One impact of a neutral 25 eV Br atom on adsorbate-free buckled-dimer Si(100)-p(2×2) surface (0° off-normal, 0 K slab, initial line of flight 1.79 Å from Si in the top layer and 0.84 Å from Si at z = 1.4 Å, depth z positive into the slab from the outermost host atom) was studied in r²SCAN molecular dynamics (remark: one trajectory, not a mean), where its nearest-neighbor distance of the projectile at t = 41.1 fs equals 1.91 angstrom, its nearest-neighbor distance of the projectile at t = 50.6 fs equals 1.87 angstrom, its nearest-neighbor distance of the projectile at t = 166.2 fs equals 2.40 angstrom, its nearest-neighbor distance of the projectile at t = 361.2 fs equals 2.89 angstrom, its nearest-neighbor distance of the projectile at t = 511.2 fs equals 2.64 angstrom and its nearest-neighbor distance of the projectile at t = 694.2 fs equals 2.29 angstrom. An ordered alloy with Mg on 1 of 16 Ru sites in Ru [P63/mmc] (neutral Ru15Mg cell of symmetry P-6m2, in tension along [0001], other stresses relaxed) was studied in DFT (r2SCAN) (remark: run without spin, though a magnetic state lies lower at the highest stress), where its ΔV/V_0 at 1% tensile strain equals 0.5 %, its ΔV/V_0 at 2.5% tensile strain equals 1.3 %, its ΔV/V_0 at 5% tensile strain equals 2.8 %, its ΔV/V_0 at 7.5% tensile strain equals 4.3 %, its ΔV/V_0 at 10% tensile strain equals 5.8 % and its ΔV/V_0 at 12.5% tensile strain equals 7.2 %. Within ωB97M-V//ωB97X-D3(BJ), gaseous SbCl2(NHtBu) (name: (tert-butylamido)dichloroantimony) is found to have a contribution of nitrogen 2p atomic orbitals to the molecular orbital that loses an electron on vertical ionization of 71 %, a contribution of carbon 2p atomic orbitals to the molecular orbital that loses an electron on vertical ionization of 12 %, a contribution of chlorine 3p atomic orbitals to the molecular orbital that loses an electron on vertical ionization of 9 % and an RMS radius of the vertically ionized orbital of 1.7 angstrom. The etch reaction PdCl2(s) + N2H4(g) → PdCl2(N2H4)(g) of bulk PdCl2 [Pnnm] was studied in RPBE//r²SCAN+rVV10 (remark: only r2SCAN+rVV10 has a lab check's verdict), where its overall ΔE per removed atom equals -0.08 eV.